Within LDA, a (110) slab of tetragonal MoCu (P4/mmm, No. 123) (7.2 Å thick film) is found to have a work function of 4.72 eV.